Simulation summary

With SevenNet-l3i5 (machine-learned potential), we obtain for LaRu3Pb2 in P6/mmm a lowest Γ-point phonon frequency excluding acoustic modes (imaginary reported as negative) of -113.2 cm⁻¹.

With EAM (force field), we obtain for CoPtPdNi in Cmmm a lowest Γ-point phonon frequency excluding acoustic modes (imaginary reported as negative) of 67.79 cm⁻¹.